DFT results

Q: What does HSE06//r2SCAN+rVV10 give for the reaction H(surface) + 1/2 Br2(g) → Br(surface) + 1/2 H2(g) on Si(100)-(2×1) passivated with one H per dimer atom, in which 1.7 H/nm² have been swapped for Br (lateral cell area of 1.18 nm²) (remark: r2SCAN+rVV10 missed its lab check on metals)?
A: The cumulative average reaction energy up to this coverage, starting from zero is -1.26 eV.

Task: estimate the r2SCAN+rVV10 result for the reaction HF(g) → HF(surface, split or whole) on AlN(0001) surface precovered with 3/4 ML NH2 and 1/4 ML NH3 atop Al, with 6.0 HF per nm² then adsorbed (lateral cell area of 1.00 nm²) (remark: not checked against measurements; the polar slab has an unscreened field).
Answer: cumulative average reaction energy up to this coverage, starting from zero -1.83 eV and interval-averaged reaction energy (coverage from 4.0/nm² to the current coverage) -1.92 eV

Task: estimate the r2SCAN+rVV10 result for the reaction OH(surface) + HCl(g) → Cl(surface) + H2O(g) on hydroxylated MgO(111) with 9.8 of its 13.1 bridging OH groups per nm² replaced by Cl (lateral cell area of 0.92 nm²) (remark: not checked against measurements; a rebuilt layer, which a real surface needn't reach; this coverage is unstable against its neighbours, or a lower structure was missed).
Answer: cumulative average reaction energy up to this coverage, starting from zero 0.41 eV and interval-averaged reaction energy (coverage from 6.6/nm² to the current coverage) 0.88 eV

Q: What does r2SCAN+rVV10 give for the reaction 1/2 F2(g) → F(surface) on initially bare Al(100), after adsorbing 12.6 F per nm² (1.27 nm² cell) (remark: this method missed its lab check; a rebuilt layer, which a real surface needn't reach)?
A: The cumulative average reaction energy up to this coverage, starting from zero is -4.89 eV and the interval-averaged reaction energy (coverage from 9.4/nm² to the current coverage) is -5.21 eV.

Q: What does rev-vdW-DF2//r2SCAN+rVV10 give for the reaction O(surface) + 2 HF(g) → 2 F(surface) + H2O(g) on initially bare monoclinic HfO2 (-111) surface after exchanging 3.1 O nm⁻² for 2 F apiece (lateral cell area of 1.31 nm²) (remark: not checked against measurements)?
A: The cumulative average reaction energy up to this coverage, starting from zero is -2.08 eV and the interval-averaged reaction energy (coverage from 1.5/nm² to the current coverage) is -1.86 eV.

Task: estimate the RPBE//r2SCAN+rVV10 result for the reaction N(g) → N(surface) on Ge(100)-p(2×2) + 9.4 N/nm², adsorbed on the bare buckled-dimer surface (lateral cell area of 1.28 nm²) (remark: r2SCAN+rVV10 missed its lab check on metals; a rebuilt layer, which a real surface needn't reach).
Answer: cumulative average reaction energy up to this coverage, starting from zero -4.52 eV

Q: What does HSE06//r2SCAN+rVV10 give for the reaction O(surface) + F2(g) → 2 F(surface) + 1/2 O2(g) on reorganized amorphous SiO2 surface with F after removal of 2.8 O/nm² and addition of 2 F in place of each (lateral cell area of 1.45 nm²) (remark: not checked against measurements; one patch of a glass that a learned potential made)?
A: The cumulative average reaction energy up to this coverage, starting from zero is -4.13 eV.

Task: estimate the RPBE//r2SCAN+rVV10 result for the reaction HBr(g) → HBr(surface, split or whole) on HBr-treated TiO2 anatase (101) (bare before treatment, 7.8 HBr/nm² adsorbed) (lateral cell area of 1.16 nm²) (remark: not checked against measurements; a rebuilt layer, which a real surface needn't reach).
Answer: cumulative average reaction energy up to this coverage, starting from zero -0.27 eV and interval-averaged reaction energy (coverage from 5.2/nm² to the current coverage) 0.19 eV

Task: estimate the (RPA+rSE)@PBEsol//r2SCAN+rVV10 result for the reaction H(surface) + HF(g) → F(surface) + H2(g) on Si0.5Ge0.5(100)-(2×1), with one H on each dimer atom, after replacing 3.3 H per nm² by F (lateral cell area of 1.23 nm²) (remark: r2SCAN+rVV10 missed its lab check on metals; one random arrangement of the alloy).
Answer: cumulative average reaction energy up to this coverage, starting from zero -1.15 eV

Q: What does RPBE//r2SCAN+rVV10 give for the reaction O(surface) + 1/2 S2(g) → S(surface) + 1/2 O2(g) on rearranged form of bare β-Ga2O3(010), after replacing 5.1 O per nm² by S (1.37 nm² cell) (remark: not checked against measurements)?
A: The cumulative average reaction energy up to this coverage, starting from zero is 0.71 eV.

Q: What does r2SCAN+rVV10 give for the reaction N(surface) + 1/2 O2(g) → O(surface) + 1/2 N2(g) on initially bare TiN(100) after replacing 8.4 N per nm² with O (lateral cell area of 0.71 nm²) (remark: not checked against measurements)?
A: The cumulative average reaction energy up to this coverage, starting from zero is -1.77 eV.

Q: What does r2SCAN+rVV10 give for the reaction 1/2 Cl2(g) → Cl(surface) on originally adsorbate-free β-Si3N4(10-10) following uptake of 9.1 Cl atoms nm⁻² (lateral cell area of 1.32 nm²) (remark: not checked against measurements; a rebuilt layer, which a real surface needn't reach)?
A: The cumulative average reaction energy up to this coverage, starting from zero is -1.72 eV and the interval-averaged reaction energy (coverage from 6.0/nm² to the current coverage) is -0.64 eV.

Task: estimate the r2SCAN+rVV10 result for the reaction S(g) → S(surface) on initially bare Cu(111), after adsorbing 6.1 S per nm² (0.66 nm² cell) (remark: this method missed its lab check).
Answer: cumulative average reaction energy up to this coverage, starting from zero -4.62 eV

Task: estimate the rev-vdW-DF2//r2SCAN+rVV10 result for the reaction OH(surface) + HBr(g) → Br(surface) + H2O(g) on rearranged variant of OH/a-Al2O3 after 0.9 Br-for-OH substitutions per nm² (lateral cell area of 1.11 nm²) (remark: not checked against measurements; one patch of a glass that a learned potential made).
Answer: cumulative average reaction energy up to this coverage, starting from zero -0.31 eV

Q: What does rev-vdW-DF2//r2SCAN+rVV10 give for the reaction OH(surface) + 1/2 Br2(g) → Br(surface) + 1/2 O2(g) + 1/2 H2(g) on hydroxylated wurtzite ZnO(0001), with 5.6 bridging OH per nm², after replacing 3.7 OH per nm² by Br (1.08 nm² cell) (remark: not checked against measurements; the polar slab has an unscreened field)?
A: The cumulative average reaction energy up to this coverage, starting from zero is 0.75 eV.

Q: What does RPBE//r2SCAN+rVV10 give for the reaction OH(surface) + 1/2 Cl2(g) → Cl(surface) + 1/2 O2(g) + 1/2 H2(g) on hydroxylated bixbyite In2O3(111), with 3.4 bridging OH per nm², after replacing 0.6 OH per nm² by Cl (1.78 nm² cell) (remark: not checked against measurements)?
A: The cumulative average reaction energy up to this coverage, starting from zero is 0.58 eV.